Computed values

Calculations on the (0001) surface of ScTi3In3 in P63/m (7.0 Å film) with r2SCAN+SOC yield a density of states within about 0.2 eV of the Fermi level of 1.425 states/eV per atom.
With HSE12, we obtain for ScPd$_4$Ga$_2$Al in R$\bar{3}$m, #166 a theoretical band gap of 0.0 eV.
Calculations on an Y$_4$ZnAl$_3$(110) slab in P4/mmm, #123 (10.0 Å thick film) with r2SCAN yield a work function of 3.4 eV.
With r2SCAN, we obtain for Fe4Zn3 in I4/mmm a density of states within about 0.2 eV of the Fermi level of 0.589 states/eV per atom, a spin polarisation near the Fermi level of -50.22 % and a largest spin moment on one atom of 2.793 μB.
Calculations on stannite copper cobalt germanium sulfide with PBEsol+DMFT (remark: not the ground state) yield a largest lasting moment of a d shell in the paramagnet of 2.796 μB and a largest instantaneous moment of a d shell of 2.849 μB.
With PBEsol+DMFT, we obtain for Fe$_3$Al$_2$B$_2$ in Cmmm, #65 a largest lasting moment of a d shell in the paramagnet of 0.623 μB, a largest instantaneous moment of a d shell of 1.775 μB and a mass enhancement of the quasiparticles of 1.820.
With HSE06, we obtain for a neutral Cd-on-Yb antisite in YbCu4Cd in F-43m (24-atom cell) (remark: doubtful) a density of states within about 0.4 eV of the Fermi level of 0.353 states/eV per atom.
With MS0, we obtain for the neutral O interstitial (O$_{i}$) in HfZrGa$_2$ in C2, #5 (32 atoms/cell) a density of states within about 0.4 eV of the Fermi level of 0.495 states/eV per atom.